{"formula": "CuB4O7", "sg": "Cmcm, no. 63", "case": "Ge replacing B (Ge_B) (site 2 of 2), substituted fraction x = 1/16", "xc": "PBEsol", "energy of substitution [eV]": 3.49}
{"formula": "Cd7HgS7Se", "sg": "R3m, no. 160", "case": "neutral Se-on-S antisite (Se_S) (site 6 of 7), calculated in a cell of 48 atoms", "xc": "HSE06", "theoretical maximum bandgap in the neighbourhood of the Fermi energy [eV]": 1.102, "theoretical E_LUMO − E_HOMO [eV]": 1.102}
{"formula": "Sc3Zn2Ga (110)", "sg": "P4/mmm, no. 123", "case": "film 4.7 angstroms in thickness", "xc": "r2SCAN", "theoretical Eg [eV]": 0.00}
{"formula": "YGaAl2", "sg": "P4/mmm, no. 123", "case": "neutral native Y interstitial (Y_i), 32 atoms per supercell, pure elements as reference", "xc": "r2SCAN+SOC", "formation energy E_f [eV]": 0.67}
{"formula": "SnGeS3", "sg": "P21/c, no. 14", "case": "Br replacing S (Br_S) (site 2 of 3), substituted fraction x = 1/24", "xc": "r2SCAN+rVV10", "cell spin magnetic moment [μB]": 1, "maximum local spin moment [μB]": 0.174}
{"formula": "stannite Cu2HgGeS4", "sg": "I-42m, no. 121", "case": "Mo replacing Hg (Mo_Hg), substituted fraction x = 1/4", "xc": "r2SCAN+D3(BJ)", "remark": "doubtful: the moment doesn't fit the electron count, so bands are partly filled on this k-mesh", "cell spin magnetic moment [μB]": 1.845, "maximum local spin moment [μB]": 0.952}
{"formula": "Pd5BiSe", "sg": "P4/mmm, no. 123", "case": "Pb replacing Bi (Pb_Bi), substituted fraction x = 1/4", "xc": "r2SCAN", "remark": "doubtful: the average over energy may be far from the value at the Fermi level itself, and can even change the other way", "electronic density of states near the Fermi level (within about 0.4 eV) [states/eV per atom]": 0.597}
{"formula": "Sr3Al2O6", "sg": "I4/mmm, no. 139", "xc": "PBEsol+D3(BJ)", "theoretical Eg [eV]": 2.04, "observed": "Sr3Al2O6 (Pa-3): band gap = 6.3 eV"}
{"formula": "Co3Zn", "sg": "P-6m2", "case": "(11-20) surface, 3.8 Å film", "xc": "PBEsol", "net magnetization [μB per atom]": 1.22}
{"formula": "GdCu2Ge2 (100)", "sg": "I4/mmm, no. 139", "case": "film 8.1 angstroms in thickness", "xc": "PBEsol", "work function [eV]": 4.15}
{"formula": "Ti3GaC (110)", "sg": "C2/m, no. 12", "case": "film 11.8 angstroms in thickness", "xc": "PBEsol", "work function [eV]": 3.15}
{"formula": "SrV2O6", "sg": "C2/m", "case": "(010) surface, 7.3 Å film", "xc": "r2SCAN", "ionization potential [eV]": 6.55}
{"formula": "Ir5RhCo8", "sg": "C2", "xc": "PBEsol", "V/N [A^3/atom]": 12.0}
{"formula": "ZnHg3S4", "sg": "P63mc, no. 186", "xc": "HSE06", "remark": "doubtful: it includes the strain energy of another functional's geometry", "mixing enthalpy with respect to P63mc ZnS and P63mc HgS [meV atom⁻¹]": 7.298}
{"formula": "Ta2Nb4Si5", "sg": "C2/c, no. 15", "case": "Zr replacing Ta (Zr_Ta), substituted fraction x = 1/8", "xc": "r2SCAN", "energy of substitution [eV]": 0.08}
{"formula": "Sb4SSe3Te2", "sg": "Cm, no. 8", "xc": "r2SCAN+D3(BJ)", "unit-cell parameter a [Å]": 7.080, "b-axis lattice constant [Å]": 4.088, "c [Å]": 19.66}
{"formula": "Ag4Cu3 (110)", "sg": "C2/m, no. 12", "case": "film 10.9 angstroms in thickness", "xc": "r2SCAN", "electronic density of states near the Fermi level (within about 0.2 eV) [states/eV per atom]": 0.284}
{"formula": "Y4CoAg", "sg": "C2/c", "case": "(001) surface, 11.6 Å film", "xc": "r2SCAN", "remark": "doubtful: it includes the strain energy of another functional's geometry", "surface energy σ [J/m^2]": 1.25}
{"formula": "MgSb2F8", "case": "neutral F vacancy (site 1 of 3) in a sheet, 33-atom cell", "xc": "r2SCAN+D3(BJ)-ATM", "remark": "doubtful", "ionization potential [eV]": 4.49}
{"formula": "TaCo4Al3", "sg": "I4/mmm, no. 139", "xc": "r2SCAN", "unit-cell parameter a [Å]": 4.101, "c [Å]": 11.60, "volumetric mass density [g/cc]": 8.467, "mean nearest-neighbour (NN) spacing [Å]": 2.494, "smallest interatomic separation [Å]": 2.483}
{"formula": "Y2InAlN4", "sg": "Pm, no. 6", "case": "neutral vacant Al site (Va_Al), 32 atoms per supercell, pure elements as reference", "xc": "r2SCAN", "formation energy E_f [eV]": 7.74}
{"formula": "MgHfBi", "case": "(100)-oriented slab, ~11 Å thick ({110} of the parent tetragonal lattice), outermost Mg replaced by Al", "xc": "PBEsol", "mean nearest-neighbour (NN) spacing [Å]": 2.983, "thickness between the outermost atoms [Å]": 8.987, "substituent–host nearest-neighbor distance in the film [Å]": 2.992}
{"formula": "TaW3N4 (11-20)", "sg": "P-6m2, no. 187", "case": "film 4.3 angstroms in thickness", "xc": "HSE06", "electronic density of states near the Fermi level (within about 0.2 eV) [states/eV per atom]": 0.380}
{"formula": "TiPt8", "sg": "I4/mmm, no. 139", "case": "Ge replacing Pt (Ge_Pt) (next to 11 Pt and 1 Ti), 6.25% Ge-doped", "xc": "r2SCAN", "unit-cell parameter a [Å]": 8.406, "c [Å]": 3.865, "average bond length at the dopant site (12 nearest neighbors) [Å]": 2.781, "volume change per atom [%]": 0.106}
{"formula": "MgZr5Zn4", "sg": "P4/mmm", "xc": "HSE06", "theoretical Eg [eV]": 0.00}
{"formula": "Co3NiGe8", "sg": "C2, no. 5", "xc": "r2SCAN", "unit-cell parameter a [Å]": 5.627, "b-axis lattice constant [Å]": 10.78, "c [Å]": 5.627, "volumetric mass density [g/cc]": 7.943, "mean nearest-neighbour (NN) spacing [Å]": 2.444, "lattice angle β of the conventional cell [deg]": 90.06}
{"formula": "Co4Si5", "sg": "P21/m, no. 11", "case": "Au replacing Co (Au_Co) (site 1 of 4), substituted fraction x = 1/16", "xc": "LDA", "remark": "doubtful: it includes the strain energy of another functional's geometry", "energy of substitution [eV]": 1.70}
{"formula": "Th2N2S", "sg": "P-3m1, no. 164", "case": "Br replacing S (Br_S), substituted fraction x = 1/6", "xc": "HSE06", "theoretical maximum bandgap in the neighbourhood of the Fermi energy [eV]": 2.166, "theoretical E_LUMO − E_HOMO [eV]": 0.000}
{"formula": "BaIrNiCu (11-20)", "sg": "R3m, no. 160", "case": "film 6.3 angstroms in thickness", "xc": "PBEsol", "electronic density of states near the Fermi level (within about 0.2 eV) [states/eV per atom]": 1.319}
{"formula": "A15 V3Pd", "case": "As replacing Pd (As_Pd), 12.5% As-doped", "xc": "HSE12", "electronic density of states near the Fermi level (within about 0.4 eV) [states/eV per atom]": 0.558}
{"formula": "Pd3Ag (111)", "sg": "Pm-3m, no. 221", "case": "film 6.8 angstroms in thickness", "xc": "HSE06", "remark": "doubtful", "electronic density of states near the Fermi level (within about 0.2 eV) [states/eV per atom]": 0.649}
{"formula": "TiRhPtPd", "sg": "P-1", "xc": "PBEsol+DMFT", "max. long-lived d moment (PM state) [μB]": 0.118, "instantaneous d-shell moment (maximum over sites) [μB]": 1.569, "quasiparticle mass enhancement": 1.128}